DFT results

According to HSE06 on r²SCAN geometries, the recoil ejection of SiH3 from the surface of Si(110), with one H on each top Si atom, then modified (added H: 4.8 per nm²) (SiH3 group with 1 Si–Si back-bond and its Si at 0.97 Å below the outermost atom, launched as a whole along the outward normal, 1.25 nm² surface cell, T = 0 K) (remark: the same calculation in r2SCAN missed its lab check on differences between elements' cohesive energies) has a frozen-atom removal energy (to take neutral SiH3 far away with every atom frozen) of 2.91 eV. At the RPBE on r²SCAN geometries level, the recoil ejection of SiCl3 from the surface of (2×1)-reconstructed Si0.5Ge0.5(100) surface with one H bonded to each dimer atom and 2.4 HCl per nm² added afterward (whole SiCl3 group kicked along the outward surface normal, 1 Si–Ge bond to the surface, group's Si atom 1.08 Å below the topmost atom, 1.22 nm² cell, 0 K) (remark: not checked against measurements) shows a frozen-atom removal energy (to take neutral SiCl3 far away with every atom frozen) of 2.19 eV. According to RPBE on r²SCAN geometries, the recoil ejection of Si(CH3)2 from the surface of amorphous SiO2 with 4.1 Si-CH3 per nm² (kick along the outward normal to the group Si(CH3)2 as a whole, which has 2 Si-O bonds to the surface and whose Si lies 2.64 Å below the highest atom, 1.45 nm² cell at 0 K) (remark: not checked against measurements; a learned potential made the glass) has a frozen-atom removal energy (to take neutral Si(CH3)2 far away with every atom frozen) of 9.42 eV. According to RPBE on r²SCAN geometries, the recoil ejection of Al from the surface of bare α-Al2O3(0001) (Al recoil perpendicular to and away from the surface, site 1.01 Å below the outermost atom, 6 Al–O surface bonds, cell area 1.37 nm², 0 K) (remark: not checked against measurements) has a frozen-atom removal energy (to take neutral Al far away with every atom frozen) of 14.77 eV.